Computed values

| formula | system | theory | remark | result |
|---|---|---|---|---|
| amorphous HfO$_{2}$ surface bearing 6.7 OH groups per nm² | reaction O-H* + HfCpCl3 → O-HfCl3* + CpH (HfCpCl3 = trichloro(cyclopentadienyl)hafnium) at a full inhibitor layer of aniline (bound by aniline + OH* → C6H6N* + H2O; 4.2 per nm²), less one molecule per cell,, 1.19 nm² cell | r²SCAN+rVV10 | one patch of a glass that a learned potential made | Bader charge of the reacting O atom at the transition state -1.27 e; Bader charge of the reacting H atom at the transition state 0.41 e; Bader charge of the reacting Hf atom at the transition state 2.53 e; Bader charge of the reacting C atom at the transition state -0.19 e |
| methylated amorphous SiO$_{2}$ as a model for SiOCH, with 2.8 Si–CH$_{3}$ nm⁻² and 1.4 OH nm⁻² | reaction O-H* + Ru(tmm)(CO)3 → O-Ru(CO)3(tmm·H)* (Ru(tmm)(CO)3 = tricarbonyl(trimethylenemethane)ruthenium) at a full inhibitor layer of (tert-butyl)(dimethylamino)dimethylsilane (bound by SiMe2(tBu)(NMe2) + H* → SiC6H15* + C2H7N; 0.7 per nm²), 1.45 nm² cell | r²SCAN+rVV10 | one patch of a glass that a learned potential made; the slab may have a lower form | Bader charge of the reacting O atom at the transition state -1.43 e; Bader charge of the reacting H atom at the transition state 0.50 e; Bader charge of the reacting Ru atom at the transition state 1.03 e; Bader charge of the reacting C atom at the transition state -0.18 e |